With PBE+D3(BJ), we obtain for a Ga-for-Ti substitution in TiSnSe4 (P3m1, trigonal) (1 in 4) a substitution energy of 2.49 eV.

With PBE, we obtain for a Mo-for-Nb substitution in delta′-NbN (P6_3/mmc, hexagonal) (1 in 18) a substitution energy of 1.72 eV.

Calculations on a Sb-for-Mo substitution (site 1 of 3) in ordered MoS0.5Se1.5 (P-6m2, hexagonal) (1 in 12) with PBE+rVV10L (remark: doubtful: it includes the strain energy of another functional's geometry) yield a substitution energy of 4.41 eV.

Calculations on Bi substituting for W in TaWMoN3 (R3) (under +0.75% of biaxial strain in the (0001) plane, 1 in 4) with PBEsol (remark: doubtful: it includes the strain energy of another functional's geometry) yield a substitution energy of 4.26 eV.

With AM05, we obtain for a Zn-for-In substitution in ordered Ga0.5In0.5N (P3m1, trigonal) (1 in 9) (remark: doubtful: it includes the strain energy of another functional's geometry) a substitution energy of 0.93 eV.

With r²SCAN, we obtain for a vanadium-for-Ta substitution (site 3 of 3) in Ti3Ta3C4Si2 (P3m1, trigonal) (1 in 12) a substitution energy of 0.61 eV.

Calculations on an Y-for-La substitution in rhombohedral perovskite LaAlO3 (1 in 8) with SevenNet-l3i5 (machine-learned potential) yield a substitution energy of 0.41 eV.

Calculations on a Nb-for-Ta substitution in TaSnSe4 (P-3m1, trigonal) (1 in 4) with rev-vdW-DF2 yield a substitution energy of -0.12 eV.

With PBEsol+D3(BJ), we obtain for a Cl-for-Se substitution in ordered MgS0.5Se0.5 (P-4m2, tetragonal) (1 in 8) (remark: doubtful: it includes the strain energy of another functional's geometry) a substitution energy of 0.91 eV.

With r2SCAN+rVV10, we obtain for an Al-for-Mo substitution (next to 6 S) in MoSSe (P-6m2, hexagonal) (1 in 8) (remark: doubtful: it includes the strain energy of another functional's geometry) a substitution energy of 2.85 eV.

Calculations on Y substituting for Sc (site 4 of 4) in Sc7InN8 (C2/m) (1 in 21) with vdW-DF-cx (remark: doubtful: it includes the strain energy of another functional's geometry) yield a substitution energy of 0.81 eV.

Calculations on an Al-for-Si substitution (site 1 of 2) in HfZrSi2O8 (I-4m2, tetragonal) (1 in 6) with PBE yield a substitution energy of 2.58 eV.

With LDA, we obtain for Se substituting for P in Ga3PAs2 (P3m1) (under +0.5% of biaxial strain in the (0001) plane ({111} on the underlying cubic axes), 1 in 4) (remark: doubtful: it includes the strain energy of another functional's geometry) a substitution energy of 0.19 eV.

With LDA, we obtain for a Ga-for-Si substitution in ordered Si0.5Ge0.5 (R-3m, rhombohedral) (1 in 14) a substitution energy of 0.45 eV.

With PBEsol, we obtain for Zr substituting for Fe in FePb2TaO6 (Fm-3m) (1 in 4) a substitution energy of -6.61 eV.

With PBEsol, we obtain for an O-for-N substitution (next to 3 In and 3 Sc) in Sc2InN3 (P-3m1, trigonal) (1 in 12) a substitution energy of -2.52 eV.